Calculations on the TaS₂(0001) surface (space group P6₃/mmc) with DFT-r2SCAN yield a specific surface energy of 0.04 J/m2.

With DFT-r2SCAN, we obtain for the wurtzite-derived Zn₃MoN₄(110) surface a specific surface energy of 1.03 J/m2.

Calculations on the Tl₂ZnO₄(100) surface (space group Fd3̄m) with DFT-r2SCAN (remark: may be polar) yield a specific surface energy of 1.01 J/m2.

With DFT-r2SCAN, we obtain for the Ti₃Ru₆AlSi₂(110) surface (space group Immm) a specific surface energy of 2.90 J/m2.

Calculations on the spinel ZnGa₂O₄(100) surface (space group Fd3̄m) with DFT-r2SCAN (remark: may be polar) yield a specific surface energy of 1.89 J/m2.

Calculations on the Ru₂B(011̄1) surface (space group P3̄m1) with DFT-r2SCAN yield a specific surface energy of 1.62 J/m2.

Calculations on the Tl₂ZnCl₄(111) surface (space group Pnma) with r2SCAN+rVV10 yield a specific surface energy of 0.23 J/m2.

With r2SCAN+rVV10, we obtain for the CsIn₂SbSe₂(001) surface (space group P4̄m2) (remark: may be polar) a specific surface energy of 0.71 J/m2.

Calculations on the ZnTeO₄(211̄) surface (space group P2₁/c) with DFT-r2SCAN yield a specific surface energy of 1.15 J/m2.

Calculations on the Ni₈In₃GaTaTe₈(101̄2) surface (space group P6₃/mmc) (spin polarisation off) with r2SCAN+rVV10 yield a specific surface energy of 0.80 J/m2.

With DFT-r2SCAN, we obtain for the Ba₂Gd₅Sb₃Te₄(011̄8) surface (space group R3̄m) a specific surface energy of 0.64 J/m2.

With DFT-r2SCAN, we obtain for the CaO(112̄0) surface (space group P6₃/mmc) a specific surface energy of 0.88 J/m2. In experiments on CaO (Fm-3m), the mean surface energy is 1.31 J/m² (296 K, total surface energy, heat of solution).

Calculations on the RaSc₂Os(0001) surface (space group R3̄m) with DFT-r2SCAN yield a specific surface energy of 0.42 J/m2.

With DFT-r2SCAN, we obtain for the LaCu₂Al₁₀(012) surface (space group Fmmm) a specific surface energy of 1.01 J/m2.

Calculations on the Ca₂Ta(PO₄)₃(130) surface (space group Fddd) with DFT-r2SCAN yield a specific surface energy of 0.78 J/m2.

With DFT-r2SCAN, we obtain for the Sc₃WRu₄(310) surface (space group P4/mmm) a specific surface energy of 2.53 J/m2.

Calculations on the Fe₃GaSi₂(112̄0) surface (space group P6/mmm) with DFT-r2SCAN yield a specific surface energy of 2.11 J/m2.

With DFT-r2SCAN, we obtain for the (010) surface of FeAs2 (space group Pnnm) (no spin) a specific surface energy of 1.41 J/m2.

With DFT-r2SCAN, we obtain for the hexagonal Al₄SiC₄(202̄1) surface (remark: may be polar) a specific surface energy of 1.85 J/m2.

Calculations on the LiRhAl₂(001) surface (space group Cmcm) with DFT-r2SCAN yield a specific surface energy of 1.34 J/m2.

With r2SCAN+rVV10, we obtain for the (010) surface of Hf2Zr4AgHg (space group Pmmm) a specific surface energy of 2.04 J/m2.

Calculations on the TcZn₃In₈Sn₄P₁₆(201) surface (space group P4̄m2) with DFT-r2SCAN yield a specific surface energy of 0.82 J/m2.

With DFT-r2SCAN, we obtain for the TaMo₅N₉(023) surface (space group Cm) a specific surface energy of 2.04 J/m2.

Calculations on the V₅W₃Re₁₀Al₂(105) surface (space group I4/mmm) with DFT-r2SCAN yield a specific surface energy of 3.75 J/m2.

With DFT-r2SCAN, we obtain for the (012) surface of Os3Ir (space group Pmmn) a specific surface energy of 3.47 J/m2.

Calculations on the pyrochlore Pb₂Os₂O₇(111) surface with DFT-r2SCAN yield a specific surface energy of 0.80 J/m2.

With DFT-r2SCAN, we obtain for the Mo₁₀As₇(101̄) surface (space group Pm) a specific surface energy of 1.01 J/m2.

Calculations on the Bi₆RhThO₈(NO₃)₈(021) surface (space group Cm) with r2SCAN+rVV10 (remark: perhaps lowered by a distortion) yield a specific surface energy of 0.32 J/m2.

Calculations on the Cr₂GeC(001) surface (space group Pmmn) with DFT-r2SCAN yield a specific surface energy of 0.57 J/m2.

With r2SCAN+rVV10, we obtain for the Th₂Bi(001) surface (space group I4/mmm) a specific surface energy of 0.94 J/m2.

Calculations on the ordered Hf₀.₅Zr₀.₅O₂(102̄) surface (space group P2₁) with DFT-r2SCAN yield a specific surface energy of 1.50 J/m2.

Calculations on the Zr₃Al(210) surface (space group Pm3̄n) with DFT-r2SCAN yield a specific surface energy of 1.75 J/m2.